At the r2SCAN level, Co4Ge12Ho7In [P4/m, tetragonal] shows a volume-normalised absorption cross-section of a small spherical particle in water over 400–700 nm of 12 μm²/μm³ and a volume-normalised absorption cross-section of a small spherical particle in water over 700–1350 nm of 4.7 μm²/μm³.
According to r2SCAN, Ir2Nb3Pd [P4/mmm, tetragonal] has a volume-normalised absorption cross-section of a small spherical particle in water over 400–700 nm of 11 μm²/μm³ and a volume-normalised absorption cross-section of a small spherical particle in water over 700–1350 nm of 4.6 μm²/μm³.
At the r2SCAN level, ScCuGe [P63mc] shows a volume-normalised absorption cross-section of a small spherical particle in water over 400–700 nm of 12 μm²/μm³ and a volume-normalised absorption cross-section of a small spherical particle in water over 700–1350 nm of 2.5 μm²/μm³.
According to r2SCAN, Ca6Pd2Si [P-62m, hexagonal] has a volume-normalised absorption cross-section of a small spherical particle in water over 400–700 nm of 27 μm²/μm³ and a volume-normalised absorption cross-section of a small spherical particle in water over 700–1350 nm of 8.9 μm²/μm³.
According to r2SCAN, Au5MgSc4 [P4/mmm, tetragonal] has a volume-normalised absorption cross-section of a small spherical particle in water over 400–700 nm of 28 μm²/μm³ and a volume-normalised absorption cross-section of a small spherical particle in water over 700–1350 nm of 6.6 μm²/μm³.
According to r2SCAN, FeCoIr2 [I-4m2] has a volume-normalised absorption cross-section of a small spherical particle in water over 400–700 nm of 7.7 μm²/μm³ and a volume-normalised absorption cross-section of a small spherical particle in water over 700–1350 nm of 3.3 μm²/μm³.
At the r2SCAN+rVV10 level, AgBi2Sc [P4/nmm, tetragonal] shows a volume-normalised absorption cross-section of a small spherical particle in water over 400–700 nm of 14 μm²/μm³ and a volume-normalised absorption cross-section of a small spherical particle in water over 700–1350 nm of 4.4 μm²/μm³.
According to r2SCAN, Ag2Au3Pd [Fddd, orthorhombic] has a volume-normalised absorption cross-section of a small spherical particle in water over 400–700 nm of 27 μm²/μm³ and a volume-normalised absorption cross-section of a small spherical particle in water over 700–1350 nm of 4.1 μm²/μm³.